Within PET-OMAD-S+D3(BJ) (machine-learned potential), a neutral Sc antisite on the Y site in InSc3Y2N6 in P2/m, #10 (24-atom cell, from the pure elements) is found to have a defect formation enthalpy ΔHf of -0.5 eV.

Within DFT-PBEsol, a neutral Ca vacancy in CaGeO3 in R-3 (40-atom cell, from the pure elements) is found to have a defect formation enthalpy ΔHf of 8.8 eV.